Task: estimate the DFT-r2SCAN result for a Zn vacancy with added H near the interface of amorphous HfO<sub>2</sub> on amorphous InGaZn<sub>4</sub>O<sub>7</sub> (a-InGaZn<sub>4</sub>O<sub>7</sub> side of interface 1, d = 2.2 Å) (remark: one site in one model; the defect moves or rebonds away from this site; includes a wider rearrangement of the stack; the passivant doesn't stay bonded at the defect; not checked against measurements).
Answer: binding energy (positive if bound) relative to interstitial H 5.8 Å into the amorphous InGaZn<sub>4</sub>O<sub>7</sub>, Fermi level at the VBM of amorphous InGaZn<sub>4</sub>O<sub>7</sub> 0.90 eV

Q: What does r²SCAN+rVV10 on rescaled r²SCAN geometries give for a chlorine interstitial defect in N1 Zr1 (Fm-3m) (most stable site, Cl takes a site of N and pushes that atom out, Cl next to 4 N and 6 Zr, host N displaced off the lattice sites, Cl taken from Cl2 gas) (remark: not checked against measurements; the small cell strains the interstitial, raising its energy)?
A: The heat of solution without zero-point correction is 6.28 eV and the E<sub>sol</sub> incl. r2SCAN ZPE is 6.33 eV.

Q: What does PBE0-D3(BJ) give for gaseous TiCl(OH)3?
A: The dipole moment is 3.59 D, the E<sub>HOMO</sub> is -8.70 eV, the calculated ε<sub>LUMO</sub> − ε<sub>HOMO</sub> is 6.90 eV, the ZPE is 105.2 kJ/mol, the molar entropy under standard conditions of pressure, 298 K is 370 J/(mol K) and the harmonic frequency of the mode with the highest IR intensity is 3939 cm^-1.

Task: estimate the DFT-r2SCAN result for a single O atom inserted into amorphous Ti<sub>35</sub>Si<sub>22</sub>N<sub>43</sub> (in one cell, at the highest saddle of the easiest endless path, with nearby atoms Si 1.83, Ti 1.94, Ti 2.04, Ti 2.13 Å away, without zero-point energy) (remark: not checked against measurements; for H in metallic glasses such barriers are mostly above the measured ones; a learned potential made the glass).
Answer: permeation activation energy (per atom, referenced to gas-phase triplet O<sub>2</sub>) -1.89 eV and diffusion activation energy 2.04 eV

Task: estimate the PBE0-D3(BJ) result for the gas-phase reaction TaCl4(OSiH3) → TaCl3(OSiH3) + Cl.
Answer: bond dissociation enthalpy at 298 K 375.2 kJ/mol and ΔS of reaction at T = 298 K and p = 1 bar 147 J/(mol K)

Q: What does binary-encounter-Bethe (BEB) theory on Hartree-Fock orbitals with an ωB97M-V threshold give for gaseous SnF4(PMe3) (name: tetrafluoro(trimethylphosphine)tin) (remark: not checked against measurements)?
A: The total EI cross section (100 eV) is 16.7 Å², the total EI cross section (200 eV) is 14.3 Å², the total EI cross section (500 eV) is 8.92 Å² and the total EI cross section (1000 eV) is 5.54 Å².

Task: estimate the ωB97M-V/SMD//B3LYP-D4 result for the cleavage of the Si–Si bond in the Si cluster model Si(SiH<sub>3</sub>)<sub>2</sub>(OH)-SiH<sub>3</sub> by aqueous F⁻ (4 additional explicit waters, etchant concentration 1 mol/L, associative mechanism, alternative to the lowest-energy path located) (remark: this method missed its lab check).
Answer: overall free-energy barrier ΔG‡ (25 °C, largest climb from the reactants or any earlier minimum) 68.8 kJ/mol

Task: estimate the DFT-HSE06 result for Ga on Si's site next to interstitial H in α-quartz SiO2 (P3221) (net spin 1 μB at charge -1 and 0 μB at charge -2, in a metastable form at charge -1) (remark: one charge is never the lowest (negative U); the pair isn't bound at some charges; one vibration describes it poorly; such barriers missed their lab check, and real ones can be far lower).
Answer: ΔE<sub>b</sub> for electron capture, q = -1 (classical, from potential energy curves along the configuration coordinate) 0.04 eV, Marcus-theory energy barrier to electron capture, initial charge -1 0.01 eV and hole capture barrier from Marcus theory (initial charge state -2) 1.02 eV

Q: What does r²SCAN+rVV10//rev-vdW-DF2 give for the reaction RuH2(PF3)3* → RuH2(PF3)2* + PF3* on Al-terminated RuAl(100) (remark: this method puts whole depositions too far uphill; an adsorbate has partly split)?
A: The ΔE of reaction with adsorbates at infinite separation is -2.30 eV.

Task: estimate the DFT-HSE06 result for the lanthanum-hydrogen pair (La<sub>Hf</sub>–H<sub>i</sub>) in baddeleyite-type HfO<sub>2</sub> (charge +1, spin 1/2, about C1 symmetry, nucleus: Hf with 7 O at 2.02 to 2.47 Å, 2.05 Å from the atom with the most spin).
Answer: ∫(ρ↑ − ρ↓) dV over the atom's Voronoi cell -0.014 electrons, local s-channel spin population (PAW-sphere projection) -0.001 electrons, local p-channel spin population (PAW-sphere projection) -0.001 electrons and d-orbital spin population in the atom's PAW sphere -0.013 electrons

Task: estimate the HISS + one-dimensional multiphonon theory with HSE06 coupling result for the tin-vacancy pair (Sn<sub>Ga</sub>–Vac<sub>O</sub>) in Ga1 In1 O4 Zn1 (P2/m) (with an ordered cation distribution, O site with local environment 2 Ga + 2 Zn, mean neighbour distance 1.99 Å, net spin moment 0 μB when the charge is +3 and 1 μB when it is +2, in a metastable geometry when it is +3) (remark: one charge is never the lowest (negative U); the pair isn't bound at some charges; other routes probably dominate; the repulsion is overstated; such values missed their lab check badly, and real capture can be far faster).
Answer: hole capture cross section by direct multiphonon emission at room temperature for the defect in charge state +2 4.9e-23 cm²

Q: What does r²SCAN on PBEsol geometries give for a random distribution of interstitial oxygen in Nb1 Si2 (P6<sub>2</sub>22) (5.8 for every 100 atomic sites of the perfect crystal)?
A: The g(E<sub>F</sub>), electronic density of states per atom at the Fermi level is 0.29 states/(eV atom).

Q: What does ωB97M-V//ωB97X-D3(BJ) give for gaseous Cu(OAc)2 (name: bis(acetato)copper) (remark: not checked against measurements; the double hybrid and the other functionals disagree)?
A: The adiabatic electron affinity (rearranged anion) is 2.46 eV and the VDE of the anion after isomerisation is 4.04 eV.

Task: estimate the RPBE result for the Σ43 (556)[1-10] symmetric tilt grain boundary in bcc W (remark: not checked against measurements).
Answer: work of separation 4.44 J/m²

Task: estimate the DFT-r2SCAN result for tin at the symmetric [001] tilt boundary Σ13 (510) of bcc molybdenum (solute coverage of 1.32 nm⁻²) (remark: this method missed its lab check).
Answer: ΔE<sub>seg</sub> of the lowest-energy segregation site vs. the most stable bulk Mo site (negative = favourable) -1.19 eV

Q: What does CCSD(T)//ωB97X-D3(BJ) give for the gas-phase ion-pair formation e⁻ + BMe2Cl → BMe2⁺ + Cl⁻ + e⁻ (remark: not checked against measurements)?
A: The thermodynamic threshold (T = 0 K) is 7.88 eV.

Task: estimate the scalar-relativistic Hartree-Fock result for a two-atom system of uncharged V and Ir in free space (pair energy minus the sum of the isolated-atom energies, lowest state found) (remark: not checked against measurements).
Answer: E<sub>int</sub> at R = 0.3 Å 9859.0 eV, E<sub>int</sub> at R = 0.35 Å 6582.5 eV, E<sub>int</sub> at R = 0.4 Å 4490.1 eV, E<sub>int</sub> at R = 0.45 Å 3142.8 eV, E<sub>int</sub> at R = 0.5 Å 2261.9 eV and E<sub>int</sub> at R = 0.6 Å 1243.3 eV

Q: What does DFT-HSE06 give for hydrogen interstitial (H_i) in amorphous In-Zn oxide with In:Zn = 1:1 (number of atoms: 162, sample index: 7, Fermi level: CBM, reference: ½H<sub>2</sub>) (remark: a learned potential made the glass; not checked against measurements)?
A: The minimum formation energy among the sites for charge +1 is -1.43 eV and the energy of formation at the most favourable site (charge -1, only the hydride included at -1) is 0.88 eV.

Q: What does rev-vdW-DF2//r²SCAN+rVV10 give for the etch step (*Si)SiCl3 + Cl(g) → *Si• + SiCl4(g) (Cl• breaking the last Si-Si back bond) on Si(111) whose top-layer Si atoms each carry one H (1.15 nm² supercell) (remark: not checked against measurements; without the halogen atom's spin-orbit coupling)?
A: The energy of adsorption before the reaction step (negative if bound) is -0.44 eV, the reaction energy from the separated reactants to the separated products is -1.50 eV and the energy change from the separated reactants to the products as adsorbed, desorption not included is -1.85 eV.

Task: estimate the PBEsol with spin–orbit coupling + Landauer transport result for the Σ53 (6-41)[11-2] symmetric tilt grain boundary in CsCl-type IrAl (remark: the same calculation in r2SCAN missed its lab check on pure metals' clean boundaries; may not be converged).
Answer: areal resistance 8.03 fΩ m², average probability of electron reflection 71.2 % and area-normalised Landauer conductance, G/A 0.08867 ×10¹⁵ S/m²

Q: What does RPBE-D3//r²SCAN+rVV10 give for AlMe3 adsorbed on AlN(10-10), with one F on each top Al and one H on each top N (molecularly adsorbed at 1.08 per nm²) (remark: not checked against measurements)?
A: The ΔE<sub>ads</sub> relative to ½ Al2(CH3)6(g) is -0.32 eV.

Q: What does PBE0-D3(BJ)/SMD//B3LYP-D4 give for the aqueous cleavage of the Ga-N bond of Ga(OH)2(H2O)-NHGa(OH)2(H2O) (a cluster model of GaN) by NH2OH (by its O) (3 further explicit waters, etchant at 1 mol/L, a path on which the metal first binds the new group) (remark: this method missed its lab check; the change with temperature is unreliable; the metal has fewer neighbors than in many solids, so may react far more easily than its film; the metal may hold too few waters; ωB97M-V's barriers on metals are below measured ones; forms with a further bridge, which can be much lower, were left out)?
A: The log10 of the Eyring rate constant per bond (s⁻¹) at 80 °C and 1 M etchant is 3.0.

Task: estimate the harmonic transition-state theory on rev-vdW-DF2 result for the surface reaction B2_ads → 2 B_ads at the Al/Co-terminated (110) surface of CoAl (remark: this method missed its lab check on barriers; the surface itself rearranges; the saddle has no imaginary mode on a rigid slab).
Answer: log10 k<sub>fwd</sub> (s⁻¹) at 200 °C 11.5, log10 k<sub>fwd</sub> (s⁻¹) at 300 °C 11.9 and log10 k<sub>fwd</sub> (s⁻¹) at 400 °C 12.1

Task: estimate the harmonic transition-state theory on RPBE//rev-vdW-DF2 result for the reaction CH3C(CH3)CHC(CH3)CH3* → Hdmpd* + H* on Ru(0001) (Hdmpd: 2,4-dimethyl-1,3-pentadiene).
Answer: log10 k<sub>fwd</sub> (s⁻¹) at 200 °C 8.8, log10 k<sub>fwd</sub> (s⁻¹) at 300 °C 9.5, log10 k<sub>fwd</sub> (s⁻¹) at 400 °C 10.0 and lg(k<sub>rev</sub>/s⁻¹) at 300 °C, site-normalised, unit coverages 5.4

Task: estimate the r²SCAN+rVV10 on r²SCAN geometries result for decohesion at a (111) layer of arsenic atoms substituting for copper in Cu (Fm-3m) (1 As per 4 primitive in-plane unit cells (planar density 4.52 × 10¹⁴ cm⁻²), electrically neutral cell, fracture plane between layers initially 2.06 Å apart) (remark: the same calculation in r2SCAN missed its lab check).
Answer: relaxed ΔW<sub>sep</sub> per As atom (bulk-to-surface E<sub>seg</sub>, negative if embrittling) -1.27 eV and relative change in relaxed W<sub>sep</sub> vs. the pure crystal -24.6 %

Q: What does ωB97M-V/SMD//B3LYP-D4 with 12 explicit outer waters give for the dissociation C<sub>2</sub>H<sub>4</sub>O<sub>2</sub> ⇌ C<sub>2</sub>H<sub>3</sub>O<sub>2</sub>⁻ + H⁺ in water (ligand, in any protonation state: acetate) (remark: the method's mean absolute error on like measurements is 1.1 log units)?
A: The −log K<sub>a</sub> at 25 °C is 3.6 and the standard Gibbs energy of reaction (Δ<sub>r</sub>G°) at 25 °C is 20.8 kJ/mol.

Task: estimate the DFT-HSE06 result for yttrium substituting for silicon in β-Si<sub>3</sub>N<sub>4</sub> (charge -2, spin 1/2, about Cs symmetry, nucleus: N with 2 Si at 1.62 to 1.65 Å and 1 Y at 2.11 Å, 2.11 Å from the atom with the most spin, mean of 2 alike) (remark: this charge is never the stable one; the sign means little, as η is near 1).
Answer: ¹⁴N nuclear quadrupole coupling constant -1.56 MHz and asymmetry parameter η 0.93

Task: estimate the LAK + Boltzmann transport with a constant mean free path result for Ba1 Cu1 Sn2 (Cmcm) (crystal structure from r2SCAN, cell edges c, a, b in order of increasing length) (remark: not checked against measurements).
Answer: transverse orbital magnetoresistance Δρ/ρ at Bλ = 100 T nm (averaged over three axes) 3.6 %, transverse orbital magnetoresistance Δρ/ρ at Bλ = 1000 T nm (averaged over three axes) 81 %, longitudinal orbital MR ratio [ρ(B) − ρ(0)]/ρ(0) at Bℓ = 100 T nm, three-axis mean 1.6 % and longitudinal orbital MR ratio [ρ(B) − ρ(0)]/ρ(0) at Bℓ = 1000 T nm, three-axis mean 20 %

Q: What does transition-state theory on CCSD(T)//PBE0-D3(BJ) give for the gas-phase reaction Sn(tBu)(NMe2)3 + HF → SnF(NMe2)3 + isobutane (remark: not checked against measurements; the barrier from the reactants' complex may be much higher)?
A: The log10(k<sub>obs</sub>/s⁻¹) under pseudo-first-order conditions, 100 Pa co-reactant, 200 °C is -10.4, the log10(k<sub>obs</sub>/s⁻¹) under pseudo-first-order conditions, 100 Pa co-reactant, 300 °C is -8.1 and the log10(k<sub>obs</sub>/s⁻¹) under pseudo-first-order conditions, 100 Pa co-reactant, 400 °C is -6.6.

Q: What does r²SCAN+rVV10 give for Fe-doped, O-deficient tetragonal Hf<sub>0.5</sub>Zr<sub>0.5</sub>O<sub>2</sub> (P42/nmc) with Fe on 12.5% of cation sites and compensating vacancies on 3.12% of O sites (no applied stress, one SQS realization with cell contents Hf<sub>14</sub>Zr<sub>14</sub>Fe<sub>4</sub>O<sub>62</sub>) (remark: the tetragonal cell is distorted, and is tetragonal only on average)?
A: The mean Bader charge on Fe atoms is 1.84 e, the mean Bader charge on Hf atoms is 2.73 e, the mean Bader charge on Zr atoms is 2.69 e and the mean Bader charge on O atoms is -1.34 e.

Q: What does r²SCAN+rVV10 give for Pca21-phase Hf<sub>0.5</sub>Zr<sub>0.5</sub>O<sub>2</sub> doped with 6.25% Al and 6.25% Sc (cation-site basis) and containing 3.12% compensating O vacancies (O-site basis) (cell and ions relaxed to zero stress, single Hf<sub>14</sub>Zr<sub>14</sub>Al<sub>2</sub>Sc<sub>2</sub>O<sub>62</sub> SQS cell, single-domain state, 1 along the long axis, 3 along P measured from the fluorite phase) (remark: not checked against measurements; a more distorted form of the stress-free polar phase is lower)?
A: The effective piezoelectric coefficient d33,f of a clamped film along c is -7.27 pm/V.

Q: What does DD-r²SCAN give for silver substituting for silicon in zinc-blende Si<sub>0.5</sub>Ge<sub>0.5</sub> (ordered alloy, ground-state structure in each charge state) (remark: the spin is unsure; not checked against measurements)?
A: The lowest principal value of the defect elastic dipole, q = +1, Fermi energy at the valence-band maximum (expansion positive) is -1.4 eV, the middle principal elastic dipole moment at charge +1, Fermi level at VBM (sign convention: positive expands the crystal) is 6.7 eV and the highest principal component of the elastic dipole tensor, P<sub>max</sub> (charge state +1, Fermi level at the valence band maximum, positive for expansion of the host) is 6.7 eV.